Computed values

rev-vdW-DF2 predicts that rhombohedral sulfur (R-3) has a hole effective mass (harmonic mean over directions) of 2.113 m0. PBEsol predicts that Sc2In3AlN6 (scandium indium aluminum nitride) (P3m1) (+3.6% equibiaxial strain in (0001), other strain components zero) has an E(ε) − E(0) of 41.55 meV/atom and an average in-plane stress (tensile positive) of 15.36 GPa. r²SCAN predicts that Ba3Sr3Zn2CdSn3 (Imm2) has an average volume per atom of 35 Å^3/atom. PBEsol predicts that Pt2Fe5Pd intermetallic (Imm2) (using the Mn2Fe5Pd cell parameters) (remark: doubtful) has a net magnetic moment μ of 0.6 Bohr magnetons per atom. PET-OMat-S (machine-learned potential) predicts that Co3Pt2Pd5 intermetallic (P4/mmm) has a stiffness matrix element C44 of 92.95 GPa, a ν (Hill average) of 0.305, a longitudinal wave velocity of the polycrystalline aggregate of 4.505 km s⁻¹, a transverse elastic wave velocity in the polycrystal of 2.387 km s⁻¹ and a Debye temperature from elastic constants of 328.5 K. PET-OMAD-S (machine-learned potential) predicts that Mo3Cu intermetallic (Pm-3n) has a lowest optical-branch frequency at the BZ center (negative for an imaginary mode) of 122.3 cm⁻¹. PBEsol predicts that SrCu3O4 (Cmmm) has a longitudinal wave velocity of the polycrystalline aggregate of 5.231 km s⁻¹, a transverse elastic wave velocity in the polycrystal of 2.730 km s⁻¹ and a Debye temperature from elastic constants of 385.4 K. MACE-MPA-0 (machine-learned potential) predicts that Bi2PS2 (C2/m) (remark: without LO-TO splitting) has a highest-frequency Γ mode without LO–TO splitting of 336 cm⁻¹. MACE-MPA-0 (machine-learned potential) gives Sr5CaO6 (strontium calcium oxide) (C2/m) a ΔH_f of -2.9 eV/atom. HSE06 gives NiNa2Mn2O6 (nickel sodium manganese oxide) (R3) (remark: doubtful: it includes the strain energy of another functional's geometry) a ΔH_f of -1.7 eV/atom. r²SCAN gives wolframite-type nickel molybdate an average nearest-neighbor distance at the 6-coordinate Ni site of 2.038 angstrom. r²SCAN predicts that Bi2TeO6 (Aea2) (biaxially strained by -0.75% in the (001) plane) has a hole effective mass (harmonic mean over directions) of 2.738 m0, an E(ε) − E(0) of 1.346 meV/atom and an average in-plane stress (tensile positive) of -1.770 GPa. r²SCAN gives Ba4ZrTaRu2O12 (R-3m) (biaxially strained by +0.5% in the (0001) plane) a net magnetic moment μ of 0.1 Bohr magnetons per atom. r²SCAN predicts that Re4Se5Te3 (P3m1) has a density of states within about 0.4 eV of the Fermi energy of 0.789 states/eV per atom. PBEsol+SOC gives Rb2UBr6 (rubidium uranium bromide) (Fm-3m) (biaxially strained by +4.5% in the (001) plane) (remark: doubtful) a calculated band-gap energy of 0.0 eV. r²SCAN gives orthorhombic copper germanide ([100] axis strained by +2%, remaining dimensions unchanged) a nearest-neighbor distance averaged over all atoms of 2.579 angstrom, a smallest first-neighbour distance of copper of 2.570 angstrom and a maximum first-shell bond length around copper of 2.667 angstrom.